Calculated properties

When CCHCHCHCHC on the (10-15) surface of ruthenium is calculated with rev-vdW-DF2, the net adsorbate charge (Bader partitioning of the electron density) is -1.18 e, the adsorption-induced work function change at a coverage of one adsorbate per 1.35 nm² is -0.40 eV and the ω_max of the adsorbate (harmonic) is 3041 cm-1.

We ran rev-vdW-DF2 on AlO adsorbed on Mo(111) and found that its net adsorbate charge (Bader partitioning of the electron density) is -0.40 e, its adsorption-induced work function change at a coverage of one adsorbate per 1.2 nm² is 0.07 eV and its ω_max of the adsorbate (harmonic) is 560 cm-1.